1. Cs4AsI (space group P4/mmm): r2SCAN+rVV10 energy of formation -0.88 eV/atom
2. Ta3Co2Ni4Ga3 (space group I4/mmm), spin polarization neglected: DFT (r2SCAN) energy of formation -0.30 eV/atom
3. Ba7Mn16P16 (space group P4/mmm): DFT (r2SCAN) energy of formation -0.99 eV/atom
4. Tl2PdI5Cl (space group Pc): r2SCAN+rVV10 energy of formation -0.52 eV/atom
5. Rb2NaLiO2 (space group P4/nmm): DFT (r2SCAN) energy of formation -1.33 eV/atom
6. LuCr(BO3)2 (space group R-3): r2SCAN+U energy of formation -2.98 eV/atom
7. CuNiF5 (space group C2/c): r2SCAN+U energy of formation -1.89 eV/atom
8. TlI (space group Cmcm): DFT (r2SCAN) energy of formation -0.76 eV/atom; vs measured: formation enthalpy -124.3 kJ/mol, or -0.6441 eV/atom (298 K)
9. KPt3IrO8 (space group R-3m): DFT (r2SCAN) energy of formation -0.82 eV/atom
10. TiNbO4 (space group P-1): r2SCAN+D4 energy of formation -3.11 eV/atom
11. GdRh3Si2 (space group P6/mmm): DFT (r2SCAN) energy of formation -1.06 eV/atom
12. Na3Co2O4 (space group C2/c): DFT (r2SCAN) energy of formation -1.43 eV/atom
13. Ac3AgSnS7 (space group P63): hybrid DFT (HSE06) energy of formation -1.57 eV/atom
14. Cs2FeAlO4 (space group Pmn21): DFT (PBE) energy of formation -1.93 eV/atom
15. Y3Sb (space group Pm-3m): DFT (PBE) energy of formation -0.47 eV/atom
16. Y2BeO4 (space group Pnma): DFT (r2SCAN) energy of formation -3.53 eV/atom
17. Cs2CaBr4 (space group P4/mmm): r2SCAN+rVV10 energy of formation -2.18 eV/atom
18. silver trifluoride (space group C2/c), spin polarization neglected: DFT (r2SCAN) energy of formation -1.15 eV/atom
19. Li2Pb2O5 (space group P21/m): DFT (r2SCAN) energy of formation -1.33 eV/atom
20. Sr2InNbO6 (space group P21/c): DFT (r2SCAN) energy of formation -2.90 eV/atom
21. CsNiSn2O6 (space group C2/m): DFT (r2SCAN) energy of formation -1.63 eV/atom
22. Cu3MoI3Cl3 (space group R-3): r2SCAN+rVV10 energy of formation -0.48 eV/atom
23. RbK2Br3 (space group I4/mmm): r2SCAN+rVV10 energy of formation -1.97 eV/atom
24. La2IrI2 (space group R-3m): r2SCAN+rVV10 energy of formation -1.32 eV/atom
25. RbAuO2 (space group Cmcm): DFT (r2SCAN) energy of formation -0.89 eV/atom
26. Cs2BaBr4 (space group Cc): r2SCAN+rVV10 energy of formation -2.26 eV/atom
27. SrAlBO4 (space group P63): DFT (PBE) energy of formation -2.83 eV/atom
28. MgGeO2(OH)2 (space group P21/c): r2SCAN+rVV10 energy of formation -1.90 eV/atom
29. Li2AuBr3 (space group C222): hybrid DFT (HSE06) energy of formation -1.17 eV/atom
30. BaCrTeO6 (space group C2): r2SCAN+U energy of formation -2.08 eV/atom
31. L21 Co2TaSn: DFT (r2SCAN) energy of formation -0.10 eV/atom
32. TlHgF3 (space group Pm-3m): r2SCAN+rVV10 energy of formation -1.71 eV/atom